{"compound": "amorphous SiO2 with 4.1 OH per nm²", "system": "band of the antisymmetric Si-O stretch of O bonded to two Si (one mode per cell) at the reacting site after the step O-H* + SiMe3Cl → O-SiMe2Cl* + CH4, 1.5 nm² cell", "method": "rev-vdW-DF2", "remark": "one small patch, and a learned potential made the glass; the product may have lower forms", "mean length of the stretching bonds [Å]": 1.628}
{"compound": "Si(100)-(2×1):H with one H bonded to each Si of every dimer", "system": "band of the antisymmetric C-H stretch of CH2 bonded to C and N (one mode per cell) at the reacting site after the step Si-H* + Hf(NEtMe)4 → Si-Hf(NEtMe)3* + HNEtMe, 1.2 nm² surface cell", "method": "rev-vdW-DF2", "remark": "the product may have lower forms", "mean length of the stretching bonds [Å]": 1.113}